Task: estimate the r2SCAN-D4/SMD//B3LYP-D4 result for OH⁻-mediated Si–O bond scission in the SiO$_2$ model cluster Si(OSiH$_3$)F$_2$-OSiH$_3$ in water (1 further explicit water, etchant at 1 mol/L, associative path) (remark: this method missed its lab check; in ωB97M-V/SMD it lies below a neighboring minimum, so is no barrier from that side; with so few waters the separated reactants lie too high, so the etchant seems too reactive).
Answer: Gibbs energy of the first transition state relative to the separated reactants (Si-O forms and H transfer, 25 °C) 17.3 kJ/mol

Task: estimate the PBE0-D3(BJ)/SMD//B3LYP-D4 result for Si–O bond cleavage in Si(OSiH$_3$)$_3$-OSiH$_3$ (a cluster model of SiO$_2$) by H$_3$PO$_4$ in aqueous solution (3 further explicit waters, etchant at 1 mol/L, associative path) (remark: this method missed its lab check).
Answer: Gibbs energy of the first transition state relative to the separated reactants (Si-O forms, 25 °C) 64.8 kJ/mol and Gibbs energy of the first intermediate relative to the separated reactants (adduct, 25 °C) 55.6 kJ/mol